Calculated properties

güggenite (MgCu2O3), biaxial ε∥ = +3%, (001) plane | DFT-PBEsol | maximum first-shell bond length around oxygen 2.133 Å | strain along the (001) plane normal -2.481 %
titanium orthosilicate (TiSiO4) (space group No. 3), uniaxial strain ∥ [010]: -1.2% | DFT (r2SCAN) | maximum first-shell bond length around oxygen 1.816 Å | average Poisson strain 0.068 %
barium metatitanate (BaTiO3) (space group No. 38), biaxial ε∥ = +1.2%, (001) plane | DFT-PBEsol | maximum first-shell bond length around oxygen 2.011 Å | strain along the (001) plane normal -0.563 %
beta-salt of tartar, uniaxial strain ∥ [010]: +1.5% | DFT (r2SCAN) | maximum first-shell bond length around oxygen 1.298 Å | average Poisson strain -0.564 %
barium metasilicate (BaSiO3) (space group No. 38), biaxial ε∥ = +2%, (001) plane | DFT-PBEsol | maximum first-shell bond length around oxygen 1.782 Å | strain along the (001) plane normal -1.214 %